With r2SCAN+rVV10, we obtain for a surface Si atom (bonded to 3 Co and Si, and to Cl and Ti of the adsorbate; level with the adsorbate-free surface's top heavy atom) beside reacted TiCl4 (split into Cl3Ti (on Co and Si) and Cl (on Co and Si)) on clean Si-Co-Si trilayer-terminated CoSi2(111) (coverage 0.91 × 10¹⁴ cm⁻²) (remark: other products may be lower) a minimum bond distance r_min(Si–Co) of 2.22 angstrom, a largest bond length d(Si–Co) of 2.29 angstrom, a Si–Si bond length of 2.52 angstrom, an interatomic distance of the Si-Cl bond (substrate to adsorbate) of 2.22 angstrom and an interatomic distance of the Si-Ti bond (substrate to adsorbate) of 2.76 angstrom.